Q: What does PBEsol on HSE06 geometries give for Ca on Ga's site next to Cd on Ga's site in wurtzite GaN (space group P63mc) (charge +1, spin 3/2, about C1 symmetry, nucleus: Ga with 4 N at 1.92 to 1.96 Å, 1.96 Å from the atom with the most spin, the lower in isotropic coupling's size of 2 such) (remark: a state with opposed spins is lower; the ground state is unsure)?
A: The ⁶⁹Ga quadrupole coupling constant is 12.6 MHz and the site spin magnetisation (Voronoi-cell integration) is -0.001 electrons.

Q: What does DD-PBE0 on HSE06 geometries give for a Sr substitutional on Ga (Sr_Ga) in monoclinic Ga2O3 (charge +1, spin 1, on the Ga site with 6 O at a mean 2.00 Å, about Cs symmetry, nucleus: Ga with 4 O at 1.82 to 1.87 Å, 2.9 Å from the atom with the most spin, mean of 2 alike) (remark: a lower, rearranged state exists)?
A: The ⁶⁹Ga quadrupole coupling constant is 12.7 MHz and the site spin magnetisation (Voronoi-cell integration) is -0.006 electrons.

Task: estimate the DD-PBE0 on HSE06 geometries result for an Al-site vacancy complexed with a Ga substitutional on Al (V_Al–Ga_Al) in wurtzite AlN (charge -1, spin 1, about C1 symmetry, nucleus: Ga with 4 N at 1.91 to 1.95 Å, part of the defect, 3.78 Å from the atom with the most spin).
Answer: ⁶⁹Ga quadrupole coupling constant -11.0 MHz and site spin magnetisation (Voronoi-cell integration) -0.002 electrons